DFT results

RPBE run on orthorhombic Pd4Ag3(017) slab in Immm finished: adsorption energy of whole O2 in RPBE = -0.45 eV
RPBE run on monoclinic Pd5B(-221) slab in P21/c finished: adsorption energy of whole O2 in RPBE = -0.33 eV
RPBE run on L1₁-ordered PtCu(0001) slab finished: adsorption energy of whole O2 in RPBE = -0.62 eV